First-principles data

Formula  Symmetry  Theory  Result
Hf2Mo4Ga3C3  C2/c  r²SCAN  mean Bader charge (Hf) 1.71 e; mean Bader charge (Mo) 0.80 e; mean Bader charge (Ga) -0.54 e; mean Bader charge (C) -1.68 e
Ag2Ba2In  #127  r²SCAN  mean interband ε2 from 800 to 2500 nm 25
C5H16N2O10Te2V2  #2  r²SCAN+U+rVV10  electrons per atom (filled shells, C 2p) 3.1; band centre from the valence band top (filled shells, C 2p) -4.16 eV; electrons per atom (filled shells, O 2p) 4.9; band centre from the valence band top (filled shells, O 2p) -2.29 eV; electrons per atom (filled shells, Te 5s) 1.4; band centre from the valence band top (filled shells, Te 5s) -7.96 eV
Ag3Ga2Zn3  #12  r²SCAN  absorption of a small sphere in water (400 to 700 nm) 8.3 μm²/μm³; absorption of a small sphere in water (700 to 1350 nm) 2.3 μm²/μm³